## Tl2AcSbTe4 [P2/m]
r2SCAN+rVV10 results
conduction-band effective mass: 0.17 m_0

## hexagonal HfK₂O₉Si₃ [P6₃/m, No. 176]
DFT (r2SCAN) results
conduction-band effective mass: 0.49 m_0

## C12H14Cl2N2OSZn [P-1]
r2SCAN+rVV10 results
conduction-band effective mass: 16.00 m_0

## monoclinic AcIN₂Np [P2₁/m, No. 11]
r2SCAN+rVV10 results
conduction-band effective mass: 11.00 m_0

## C6H14ClNO3Zn [P-1]
r2SCAN+rVV10 results
conduction-band effective mass: 1.70 m_0

## monoclinic GaPSe₄ [C2/c, No. 15]
r2SCAN+rVV10 results
conduction-band effective mass: 0.64 m_0

## SiAsSe3 [R-3]
r2SCAN+rVV10 results
conduction-band effective mass: 0.56 m_0

## monoclinic Al₂As₃Na₂ [P2₁/c, No. 14]
DFT (r2SCAN) results
conduction-band effective mass: 0.47 m_0